Computed values

Q: What does rSCAN give for tetragonal LiPt6Pd (P4/mmm) (remark: doubtful: it includes the strain energy of another functional's geometry)?
A: The formation energy per atom is -0.23 eV atom⁻¹.

Task: estimate the DFT (PBEsol) result for cubic palladium antimonide (F-43m).
Answer: formation energy per atom 0.01 eV atom⁻¹

Q: What does DFT (PBEsol) give for orthorhombic BaHgFeAs2 (F222) (remark: doubtful: it includes the strain energy of another functional's geometry)?
A: The formation energy per atom is -0.31 eV atom⁻¹.

Q: What does SevenNet-l3i5+D3(BJ) (machine-learned potential) give for monoclinic Ga6TeSe2S3 (Cm)?
A: The formation energy per atom is -0.58 eV atom⁻¹.

Task: estimate the PET-OMat-S (machine-learned potential) result for tetragonal HfZrCN (P4/mmm).
Answer: formation energy per atom -1.43 eV atom⁻¹

Q: What does DFT (PBEsol) give for Hf2TiO6 (P-3m1)?
A: The formation energy per atom is -3.37 eV atom⁻¹.

Task: estimate the PBEsol+D3 result for cubic rubidium hexaiodostannate (Fm-3m).
Answer: formation energy per atom -1.37 eV atom⁻¹

Q: What does DFT (PBEsol) give for hexagonal barium zirconium sulfide (P63/mmc)?
A: The formation energy per atom is -1.83 eV atom⁻¹.

Task: estimate the r2SCAN meta-GGA result for orthorhombic HfNbTi2O8 (Cmmm).
Answer: formation energy per atom -3.27 eV atom⁻¹

Task: estimate the PW91 result for hexagonal barium vanadium sulfide (P63/mmc) (remark: doubtful: it includes the strain energy of another functional's geometry).
Answer: formation energy per atom -1.39 eV atom⁻¹

Q: What does PBE+D3(BJ) give for tetragonal BaZrO2I2 (P4mm)?
A: The formation energy per atom is -2.47 eV atom⁻¹.

Task: estimate the WC result for monoclinic LiFeBiNbO6 (Pm) (remark: doubtful: it includes the strain energy of another functional's geometry).
Answer: formation energy per atom -1.92 eV atom⁻¹

Task: estimate the rVV10 result for hexagonal InScY4N6 (P-6m2) (remark: doubtful: it includes the strain energy of another functional's geometry).
Answer: formation energy per atom -1.43 eV atom⁻¹

Q: What does DFT (PBEsol) give for tetragonal IrCo4Si10 (I4/mmm) (remark: doubtful: it includes the strain energy of another functional's geometry)?
A: The formation energy per atom is -0.55 eV atom⁻¹.

Q: What does AM05 give for tetragonal Sr2InVO6 (P4/mmm) (remark: doubtful: it includes the strain energy of another functional's geometry)?
A: The formation energy per atom is -2.40 eV atom⁻¹.

Task: estimate the PBE+U result for Mn2SbPO6 (Cmcm).
Answer: formation energy per atom -2.31 eV atom⁻¹